Simulation summary

We ran r2SCAN+rVV10 with HSE06 band edges on Mg(0001) on orthorhombic perovskite-structured LaScO3(100) and found that its electron barrier is 1.50 eV.
When cubic TiN(100)/rhombohedral BaSnF6(11-20) is calculated with r2SCAN+rVV10, the shortest distance across is 1.94 Å and the interface dipole is -1.56 eV.
When tetragonal TlInSe2(110)/cubic BAs(111)A, coincidence cell 2 is calculated with r2SCAN+rVV10, the work of separation is 0.600 J/m², the shortest distance across is 2.04 Å and the interface dipole is -1.58 eV.
When rhombohedral Al2O3(0001)/cubic InP(111)B is calculated with r2SCAN+rVV10, the work of separation is 1.14 J/m², the shortest distance across is 2.11 Å and the interface dipole is 0.273 eV.
When the TiO2(100) [P4_2/mnm]/rhombohedral Bi2Te3(0001) heterojunction is calculated with r2SCAN+rVV10 with HSE06 band edges, the valence offset (film less substrate) is -2.70 eV and the conduction offset (film less substrate) is 0.412 eV.
When Fe(110) on BaWO4(101) (scheelite structure) is calculated with r2SCAN+rVV10, the spacing is 2.35 Å.
We ran r2SCAN+rVV10 with HSE06 band edges on Imma SiB3(110) on R-3m KLaO2(0001) and found that its valence offset (film less substrate) is -1.02 eV and its conduction offset (film less substrate) is -3.96 eV.
When Mn3Fe3Ga2 [P-4m2] is calculated with r2SCAN, the density is 7.50 g/cm³, the energy above competing phases is 47 meV/atom, the cohesive energy is 3.77 eV/atom and the states at Fermi level is 0.48 per eV per atom.
We ran r2SCAN+rVV10 with HSE06 band edges on a cubic ScPt(111) contact on cubic Rb2O(111) (remark: this method failed a lab check: a barrier's change between two metals on one substrate) and found that its electron barrier is -0.0829 eV and its hole barrier is 2.83 eV.
When orthorhombic YSi(010)/orthorhombic AlTaO4(001) is calculated with r2SCAN+rVV10, the shortest distance across is 2.20 Å and the interface dipole is -1.75 eV.
When RuAl(110) on NaF(110) (rock salt structure) is calculated with r2SCAN+rVV10, the spacing is 2.26 Å.
When a β′-NbRu(101) contact on rhombohedral BiAlO3(11-20) is calculated with r2SCAN+rVV10 with HSE06 band edges (remark: this method failed a lab check: a barrier's change between two metals on one substrate), the electron barrier is 0.766 eV and the hole barrier is 2.91 eV.
When the chalcopyrite CaGeN2(001)/tetragonal Si3Ge(110) [diamond structure (100)] heterojunction is calculated with r2SCAN+rVV10 with HSE06 band edges, the valence offset (film less substrate) is -0.877 eV and the conduction offset (film less substrate) is 2.31 eV.
When the a-Al0.9B0.1O0.33N0.78–GaN interface is calculated with r2SCAN with hybrid band edges (remark: a learned potential made the glass; this method failed a lab check: barrier for electrons), the electron barrier is 1.57 eV.
When a cubic LaSe(100) contact on cubic LaP(100) is calculated with r2SCAN+rVV10 with HSE06 band edges (remark: this method failed a lab check: a barrier's change between two metals on one substrate), the electron barrier is -0.396 eV and the hole barrier is 0.470 eV.
We ran r2SCAN+rVV10 on post-perovskite CaPtO3(001)/cubic ScN(100), coincidence cell 2 and found that its shortest distance across is 2.05 Å.
We ran r2SCAN+rVV10 with HSE06 band edges on C2/m Ga2O3(100) on Pm-3m BaSnO3(100) and found that its valence offset (film less substrate) is -0.722 eV and its conduction offset (film less substrate) is 0.861 eV.
We ran r2SCAN+rVV10 on tetragonal Sn(110)/orthorhombic Pd7Se4(110) and found that its work of separation is 2.24 J/m², its shortest distance across is 2.57 Å and its contact potential is -0.537 eV.
We ran r2SCAN+rVV10 on cubic TiW(110) [bcc (110)]/trigonal Si3N4(10-10) (remark: this method failed a lab check: work of separation) and found that its work of separation is 4.19 J/m².
When TiSi2(001) [Cmcm]/monoclinic AlWO4(20-1) is calculated with r2SCAN+rVV10, the shortest distance across is 1.69 Å and the interface dipole is -0.422 eV.
We ran r2SCAN+rVV10 with HSE06 band edges on the monoclinic NdNbO4(010)/tetragonal HfO2(100) heterojunction (remark: 4f levels left out) and found that its valence offset (film less substrate) is -0.759 eV and its conduction offset (film less substrate) is -1.88 eV.
We ran r2SCAN+rVV10 on fcc Au(111)/tetragonal MgAs4(101) and found that its shortest distance across is 2.47 Å and its interface dipole is 0.902 eV.
We ran r2SCAN+rVV10 with HSE06 band edges on Pm-3m SrTiO3(110) on Pnma MoO3(100) and found that its valence offset (film less substrate) is 2.15 eV and its conduction offset (film less substrate) is 2.28 eV.
We ran r2SCAN+rVV10 on tetragonal Sn(101)/cubic HfB12(111), coincidence cell 2 and found that its shortest distance across is 2.31 Å and its contact potential is -1.70 eV.
When rhombohedral KNdS2(10-14)/cubic SrO(100) is calculated with r2SCAN+rVV10, the work of separation is 0.567 J/m², the shortest distance across is 2.33 Å and the interface dipole is 1.38 eV.
When HfTe2/1L WSSe (S side down) is calculated with r2SCAN+rVV10 with HSE06 band edges (remark: this method failed a lab check: a barrier's change between two contacts, against spectra), the electron barrier is 0.845 eV and the hole barrier is 1.09 eV.
When cubic BaTe(100)/X1-La2SiO5(10-1) is calculated with r2SCAN+rVV10, the work of separation is 0.676 J/m², the shortest distance across is 2.67 Å and the interface dipole is 0.217 eV.
We ran r2SCAN+rVV10 on Fm-3m Ir(111) on Pm-3m SmRh(111) and found that its work of separation is 4.01 J/m², its shortest distance across is 2.67 Å and its contact potential is 1.73 eV.
We ran HSE06 with r2SCAN's spin-orbit shift on a MoSi2N4/PtS2 van der Waals heterostructure and found that its calculated lower sheet's gap is 2.62 eV and its calculated upper sheet's gap is 2.40 eV.
We ran r2SCAN+rVV10 on hexagonal C(0001)/rock-salt LiF(100) and found that its shortest distance across is 3.12 Å and its interface dipole is 0.0566 eV.
We ran r2SCAN+rVV10 on tetragonal AgAlSe2(110)/rhombohedral RbTbSe2(10-11) and found that its work of separation is 0.502 J/m², its shortest distance across is 2.38 Å and its interface dipole is 1.97 eV.
When a C15 YRh2(110) contact on monoclinic ZrSe3(001) is calculated with r2SCAN+rVV10 with HSE06 band edges (remark: this method failed a lab check: a barrier's change between two metals on one substrate), the electron barrier is 0.0313 eV and the hole barrier is 0.915 eV.